First-principles data

Crystal & Space group & Theory & Result \\
\hline
YNiSiN & P4/nmm & r2SCAN & interband imaginary permittivity ε″ at 0.5 eV 32; interband imaginary permittivity ε″ at 0.75 eV 22; interband imaginary permittivity ε″ at 1 eV 9.9; interband imaginary permittivity ε″ at 1.25 eV 12; interband imaginary permittivity ε″ at 1.5 eV 6.6; interband imaginary permittivity ε″ at 2 eV 4.6 \\
PbAl₃(BO₃)₄ & R32 & r2SCAN & total spin moment (SOC included) 0.74 μB per formula unit \\
Nb₂AuSn & P4/mmm & r2SCAN & interband imaginary permittivity ε″ at 3 eV 15; interband imaginary permittivity ε″ at 5 eV 13 \\
Sc₂WFe₅B₂ & P4/mbm & r2SCAN & number of 3d electrons per scandium atom in filled states 2.0; occupied Sc 3d band center relative to the Fermi level -2.30 eV; number of 5d electrons per tungsten atom in filled states 5.1; occupied W 5d band center relative to the Fermi level -2.79 eV; number of 3d electrons per iron atom in filled states 6.7; occupied Fe 3d band center relative to the Fermi level -2.67 eV \\